solid Hf(C9H19O4Si2)2(OSiMe3)2 (C9H19O4Si2 has SMILES C[Si](C)(C)OC(=O)C=C([O-])O[Si](C)(C)C), molecular crystal, space group C2/c, 2 formula units per primitive cell, hypothetical packing copied from the Zr analogue / PBE0-D4//rev-vdW-DF2 (remark: the same calculation in rev-vdW-DF2 missed its lab check on differences between like compounds) / static sublimation energy without vibrational contributions 152.3 kJ mol⁻¹ / solid-to-gas enthalpy change at 298 K 147.8 kJ mol⁻¹ / D4 dispersion contribution to the static sublimation energy 181.7 kJ mol⁻¹
solid Ga(C7H14NOS)3 (C7H14NOS has SMILES CC(C)N(C(=O)[S-])C(C)C), molecular crystal, space group P-1, 2 formula units per primitive cell, hypothetical packing copied from the In analogue / r2SCAN+rVV10//rev-vdW-DF2 (remark: the same calculation in rev-vdW-DF2 missed its lab check on differences between like compounds; the molecule's bonding changes as it leaves the crystal) / static sublimation energy without vibrational contributions 176.8 kJ mol⁻¹ / solid-to-gas enthalpy change at 298 K 173.1 kJ mol⁻¹
sublimation Ga2(C5H9O2)2(C4H9)4(s) → Ga2(C5H9O2)2(C4H9)4(g) (C5H9O2 has SMILES [O-]CC1CCCO1, C4H9 has SMILES [CH2-]C(C)C), molecular crystal, space group P-1, 1 formula unit per primitive cell, hypothetical packing copied from the Al analogue / r2SCAN-D4//rev-vdW-DF2 (remark: the same calculation in rev-vdW-DF2 missed its lab check on differences between like compounds) / static sublimation energy without vibrational contributions 150.5 kJ mol⁻¹ / solid-to-gas enthalpy change at 298 K 147.9 kJ mol⁻¹ / D4 dispersion contribution to the static sublimation energy 104.5 kJ mol⁻¹
solid Y(hmds)(C10H9)2 (C10H9 has SMILES Cc1cc2cccc[c-]2c1), molecular crystal, space group P21/c, 4 formula units per primitive cell, hypothetical packing copied from the Gd analogue / r2SCAN+rVV10//rev-vdW-DF2 (remark: the same calculation in rev-vdW-DF2 missed its lab check on differences between like compounds) / static sublimation energy without vibrational contributions 151.5 kJ mol⁻¹ / sublimation enthalpy at 298 K, estimated as the static lattice energy magnitude minus 2RT 146.6 kJ mol⁻¹
solid Ti(C8H14NO2)2(NEt2)2 (C8H14NO2 has SMILES COCCN=C(C)C=C(C)[O-]), molecular crystal, space group P21/c, 4 formula units per primitive cell, hypothetical packing copied from the Zr analogue / rev-vdW-DF2 (remark: this method missed its lab check on differences between like compounds; this functional's sublimation energies depend on the pseudopotentials) / static sublimation energy without vibrational contributions 154.0 kJ mol⁻¹ / sublimation enthalpy at 298 K, estimated as the static lattice energy magnitude minus 2RT 149.0 kJ mol⁻¹ / negative of the intermolecular contribution to the lattice energy (−U_inter) 165.7 kJ mol⁻¹ / ΔE_relax (isolated molecule, crystal geometry → optimized geometry) -11.7 kJ mol⁻¹
solid BiNi(thd)2(hfac)3, molecular crystal, space group P21/c, 4 formula units per primitive cell, an ordered model of a disordered crystal / r2SCAN+rVV10//rev-vdW-DF2 (remark: the same calculation in rev-vdW-DF2 missed its lab check on differences between like compounds) / static sublimation energy without vibrational contributions 215.1 kJ mol⁻¹ / sublimation enthalpy at 298 K, estimated as the static lattice energy magnitude minus 2RT 210.1 kJ mol⁻¹
solid Ca(C5Me5)2(C4H10O) (C4H10O has SMILES CCOCC), molecular crystal, space group P212121, 4 formula units per primitive cell, hypothetical packing copied from the Sr analogue, an ordered model of a disordered crystal / rev-vdW-DF2 (remark: this method missed its lab check on differences between like compounds; this functional's sublimation energies depend on the pseudopotentials) / static sublimation energy without vibrational contributions 146.1 kJ mol⁻¹ / sublimation enthalpy at 298 K, estimated as the static lattice energy magnitude minus 2RT 141.2 kJ mol⁻¹ / negative of the intermolecular contribution to the lattice energy (−U_inter) 152.4 kJ mol⁻¹ / ΔE_relax (isolated molecule, crystal geometry → optimized geometry) -6.3 kJ mol⁻¹
solid Mn(C5H4I)(CO)3 (C5H4I has SMILES Ic1cc[cH-]c1), molecular crystal, space group P212121, 4 formula units per primitive cell / r2SCAN+rVV10//rev-vdW-DF2 (remark: the same calculation in rev-vdW-DF2 missed its lab check on differences between like compounds) / static sublimation energy without vibrational contributions 99.8 kJ mol⁻¹ / solid-to-gas enthalpy change at 298 K 94.6 kJ mol⁻¹
solid Lu(C9H15O2)3(bipy) (C9H15O2 has SMILES CC(C)C(=O)C=C([O-])C(C)C), molecular crystal, space group P-1, 4 formula units per primitive cell, hypothetical packing copied from the Er analogue / PBE0-D4//rev-vdW-DF2 (remark: the same calculation in rev-vdW-DF2 missed its lab check on differences between like compounds) / static sublimation energy without vibrational contributions 160.5 kJ mol⁻¹ / sublimation enthalpy at 298 K, estimated as the static lattice energy magnitude minus 2RT 155.5 kJ mol⁻¹ / D4 dispersion contribution to the static sublimation energy 199.8 kJ mol⁻¹
solid Fe(tBu-dad)2, molecular crystal, space group Pnma, 4 formula units per primitive cell / rev-vdW-DF2 (remark: this method missed its lab check on differences between like compounds; this functional's sublimation energies depend on the pseudopotentials) / static sublimation energy without vibrational contributions 127.4 kJ mol⁻¹ / sublimation enthalpy at 298 K, estimated as the static lattice energy magnitude minus 2RT 122.5 kJ mol⁻¹ / negative of the intermolecular contribution to the lattice energy (−U_inter) 129.2 kJ mol⁻¹ / ΔE_relax (isolated molecule, crystal geometry → optimized geometry) -1.8 kJ mol⁻¹
solid Fe(C15H23Si2)2 (C15H23Si2 has SMILES C[Si](C)(C)c1cc([Si](C)(C)C)[c-]2ccccc12), molecular crystal, space group P21/c, 4 formula units per primitive cell / PBE0-D4//rev-vdW-DF2 (remark: the same calculation in rev-vdW-DF2 missed its lab check on differences between like compounds) / static sublimation energy without vibrational contributions 132.3 kJ mol⁻¹ / sublimation enthalpy at 298 K, estimated as the static lattice energy magnitude minus 2RT 127.4 kJ mol⁻¹ / D4 dispersion contribution to the static sublimation energy 158.9 kJ mol⁻¹
solid Gd(C5HMe4)3 (C5HMe4 has SMILES Cc1c(C)c(C)[cH-]c1C), molecular crystal, space group R-3, 2 formula units per primitive cell, hypothetical packing copied from the Y analogue / PBE0-D4//rev-vdW-DF2 (remark: the same calculation in rev-vdW-DF2 missed its lab check on differences between like compounds) / static sublimation energy without vibrational contributions 123.8 kJ mol⁻¹ / solid-to-gas enthalpy change at 298 K 119.6 kJ mol⁻¹ / D4 dispersion contribution to the static sublimation energy 144.3 kJ mol⁻¹